La4Ir4NiPd (C2/m)
functional: r²SCAN
cell volume per atom: 21.4 Å3/atom

RbH2I (Pmmn)
functional: PBEsol
orientationally averaged electronic relative permittivity εr,∞: 2.396
directionally averaged long-wavelength refractive index: 1.548

Rb2ThPbSeS3 (Pm)
functional: HSE06
bulk modulus K: 36 GPa

ordered In0.75Al0.25P0.5Sb0.5 (Pmm2)
functional: HSE12s
theoretical band-gap energy: 0.76 eV

β-WB (Cmcm)
functional: HISS
wavenumber of the lowest-lying optical phonon at the Brillouin zone centre (negative if imaginary): 166.8 1/cm

GaO (Immm), at 8 GPa
functional: GW (G0W0@HSE06)
theoretical band-gap energy: 4.39 eV

Sn3S5Se (P3m1)
functional: HSE06+D3(BJ)
theoretical band-gap energy: 0.61 eV

TaWMo2 (Cmmm)
functional: PBEsol
resistivity ρ at 300 K: 4.5 μΩ-cm